- amorphous-phase InGaZnO4, O atom (bonded to 1 In, 1 Ga and 2 Zn; 3.37 Å from the defect) at an O vacancy holding one H (charge +1; as H on metal; the missing O was bonded to 3 In and 1 Ga; nearest metals In at 2.1 Å, In at 2.2 Å, Ga at 2.3 Å, In at 2.3 Å and Ga at 3.3 Å): LAK on r2SCAN geometries (remark: such values missed their lab check; a learned potential made the glass) quadrupole coupling C_Q of ¹⁷O -2.80 MHz